Computed values

crystal, symmetry, theory, remark, ΔH_f [eV/atom]
InMnAu2, Fm-3m, TM, -, -0.13
Hf2Zr4FeSn2, No. 38, rVV10, doubtful: it includes the strain energy of another functional's geometry, -0.30
Nb2VC, No. 194, PBEsol, -, -0.17
Sc2Ti2Ir3, R-3m, PBEsol, -, -0.84
Ti3Al2Cu, P-3m1, BLYP, doubtful: it includes the strain energy of another functional's geometry, -0.21
PbCd3SSe3, P3m1, r2SCAN, -, -0.66
LaLu2Ni4Zn2, C2/m, MACE-MPA-0 (machine-learned potential), -, -0.46
NaZn2AlSe4, No. 1, PET-OMAD-S (machine-learned potential), -, -0.76